Calculated properties

1. tetragonal NbNi4 (space group I4/m): PET-OMat-S (machine-learned potential) lowest q = 0 optical phonon frequency ν_opt (minus sign if imaginary) 170.2 cm⁻¹